Formula; Space group; System; Method; Remark; Result
BaMgAs; P4/nmm; (001) surface; PBE; -; γ_surf 0.36 J/m2
CuGaSe2, doped with 10^20.2 cm⁻³ Be, grown at 950 °C with anion share 1 and copper share 1; -; -; r2SCAN; -; acceptor energy level 0.0408 eV
cubic Ag1 N1 Sc3; Pm-3m; -; r2SCAN; -; ΔEf -1.00 eV per atom
orthorhombic Mg1 O3 V1; Cmcm; -; r2SCAN+U; the magnetic order is undecided; "largest atomic magnetic moment 0.72 μ_B; volume magnetization μ0M 0.00 T; E(lowest non-FM order) − E(FM) 0.0 meV per magnetic atom"
orthorhombic As2 K2 Pd1; Cmcm; -; r2SCAN; -; net magnetization 0.00 μB/atom
rhombohedral Ag2 Bi1 Cl6 Na1; R-3; -; r2SCAN+rVV10; -; electron effective mass m* 1.15 mₑ
rhombohedral Ba2 I2 Rh1; R-3m; -; vdW-DF3-opt2; -; atomic volume 39.1 Å³ per atom
Y4Ni3Si4; P-6m2; -; r2SCAN; -; net magnetization 0.00 μB/atom
tetragonal Ru2 Si2 Th1; I4/mmm; -; r2SCAN; -; "ρ_calc 9.44 g/cc; cohesive energy (E_coh) 6.57 eV per atom; electronic density of states at the Fermi level N(EF) 0.45 per eV per atom"
Pd/Pd(100) at 600 K and 50 ML/s; -; -; PBE; -; terrace diffusion barrier Ed 0.730 eV
WS2 with Nb impurities at 10^20.4 cm⁻³, grown at 950 °C under conditions corresponding to 0.85 on a scale from anion-poor (0) to anion-rich (1); -; -; HSE06 defect energies with mass action; an upper limit; log10 of the compensating charge concentration in cm⁻³ 12
orthorhombic Cd1 Pt1 Sr1(100) surface; Pnma; -; PBE; -; γ_surf 0.72 J/m2
monoclinic Co1 Sb1 Se1; P2_1/c; -; r2SCAN+rVV10; -; ΔEf -0.32 eV per atom
orthorhombic Dy1 Lu1 S3; Pnma; -; r2SCAN; -; "ρ_calc 6.93 g/cc; formation energy with respect to competing phases 20 meV per atom"
monoclinic Cu1 K1 Sc2 Te4; P2/m; -; r2SCAN+rVV10; -; formation energy with respect to competing phases 14 meV per atom
4H-SiC sample with 10^19.3 aluminum impurity atoms per cubic centimeter, grown at an anion share of 1 and a temperature of 1200 °C; -; -; r2SCAN; -; "decimal logarithm of the hole number density per cubic centimetre 18.54; log10 of the compensating charge concentration in cm⁻³ 12.77; μ − μ_sat -0.0295 eV"
HfO2: polar orthorhombic HfO2 with 1 O, 1 Y and 2 H added, and 1 Hf removed, in charge state +1, structure 28480a; -; -; PBEsol; -; ΔE vs. initial structure -0.54 eV
tetragonal As2 K1 Rh5 Zr1; P4/mmm; -; PBE; -; formation energy with respect to competing phases 21 meV per atom
tetragonal As2 Cu1 Zr1; P4/nmm; -; PBE; -; ΔEf -0.60 eV per atom
rhombohedral Er8 H8 Li2 S9; R-3m; -; PBEsol; -; ρ_calc 7.22 g/cc
cubic perovskite AgMgF3; -; -; r2SCAN; -; "G 44 GPa; E-modulus 115 GPa"
cubic As1 Pd1 Se1(100) surface; P2_13; -; learned potential, on a structure that it relaxed and DFT didn't; -; "C adsorption energy from a machine-learned potential (structure relaxed with the same potential) 4.41 eV; ΔE_ads of CH3 (ML potential for both geometry optimisation and energy) 0.23 eV; MLP-predicted Ead of C minus that of CH3 on the MLP-relaxed structure 4.18 eV"
chalcopyrite CuAlS2; I-42d; -; r2SCAN; -; r2SCAN high-frequency relative permittivity 5.92
orthorhombic Ag2 I4 Zn1; Fddd; -; r2SCAN+D4; -; atomic volume 35.2 Å³ per atom